compound  symmetry  system  method  remark  result
ordered Si2.5Sn1.5C  Cm, #8  -  HSE12  -  DOS within ~0.4 eV of EF 0.167 states/eV per atom
Ga7P2As2Sb3  P1  Zn substituting for Ga (next to 4 Sb), 1 in 14  BLYP+D3(BJ)  doubtful: it includes the strain energy of another functional's geometry  ΔE_sub 0.49 eV